* Ga$_5$P$_3$Se$_3$ in #25: r2SCAN meta-GGA C$_{11}$ 135 GPa, C$_{12}$ 14.6 GPa, C$_{13}$ 39.5 GPa, C$_{22}$ 123 GPa, C$_{23}$ 38.1 GPa, C$_{33}$ 95.0 GPa